According to r²SCAN+rVV10, NaCaSmBr<sub>6</sub> in P-31c (remark: 4f levels left out) has an energy above hull of 22 meV/atom and a density of 3.94 g/cm³. At the r²SCAN+rVV10 level, C12H8CoN2O6 in C2/c shows a formation energy of -0.3 eV per atom. According to r²SCAN, F₆NaPdRb in #149 has a distance to the next valence band of 0.00 eV. At the r²SCAN level, Sr<sub>6</sub>ZnIn in I4/mmm shows a quadrupole coupling size (In) of 38.1 MHz and a highest NQR line (In) of 6.35 MHz.